First-principles data

## tantalum platinum selenide TaPtSe4 (No. 164), P-3m1 order with 50% unlike pairs
MS-B86bl results
remark: doubtful: it includes the strain energy of another functional's geometry
ΔE relative to the P-3m1 ordered structure (0% unlike pairs): 72.98 meV/atom

## Ga2TeS (No. 164), P-3m1 order with 17% unlike pairs
r²SCAN+D3(BJ) results
ΔE relative to the P-3m1 ordered structure (0% unlike pairs): -0.187 meV/atom